DFT results

Crystal & Symmetry & System & Functional & Remark & Result & measured \\
\hline
In3O4Cl & P4/mmm, #123 & at the lattice parameters of Y3O4Cl & DFT (PBEsol) & doubtful & density of states within about 0.2 eV of the Fermi energy 0.029 states/eV per atom & - \\
body-centered cubic Zr & - & - & DFT (PBEsol) & - & theoretical density 6.949 g cm⁻³; nearest-neighbor distance averaged over all atoms 3.048 Å; unit cell dimension a 3.520 Å; average nearest-neighbor distance at the 8-coordinate Zr site 3.048 Å & density = 6.45 g/cm³ (β, high-temperature phase, first solid formed on freezing), a = 3.62 Å (β, bcc, phase stable above 867 C) \\
Sc6GaN7 & Immm, #71 & - & SevenNet-0+D3(BJ) (machine-learned potential) & - & ΔEf -1.86 eV/atom & - \\
Cd4SeTe3 & P3m1 & -2% biaxial strain in the (0001) plane & MACE-MPA-0 (machine-learned potential) & - & atomic volume 34.3 Å³ per atom & - \\
Ni4Au2Si7 & C2/m, #12 & - & DFT (PBE) & - & highest spin moment of any atom 0.000 Bohr magnetons & - \\
TiTaO4 & P-4m2, #115 & - & DFT (PBE) & - & density of states within about 0.2 eV of the Fermi energy 0.701 states/eV per atom; near-EF spin polarization 84.94 %; highest spin moment of any atom 0.699 Bohr magnetons & - \\
KLaSn2O6 & I-42m, #121 & - & HSE06 hybrid DFT & - & calculated Eg (direct) 3.365 eV & - \\
Si2CGe & Pmn2_1, #31 & biaxially strained by +1.5% in the (001) plane & TPSS & - & density of states within about 0.2 eV of the Fermi energy 0.104 states/eV per atom; strain-induced change in total energy 4.119 meV/atom; mean in-plane normal stress in the tension-positive convention 2.963 GPa & - \\
NaYGe2O6 & P4/mmm, #123 & - & HSE06@PBE & - & calculated band-gap energy 2.80 eV & - \\
ZrSiC2 & P-6m2, #187 & - & rev-vdW-DF2 & - & ΔEf 0.77 eV/atom & - \\
Sn3S5Se & P3m1, #156 & +1.5% uniaxial deformation along [0001] & PBE+D3(BJ) & - & calculated band-gap energy 0.77 eV & - \\
W4S3Se5 & P3m1, #156 & +0.75% uniaxial deformation along [0001] & rev-vdW-DF2 & doubtful & electron band mass 0.44 mₑ & - \\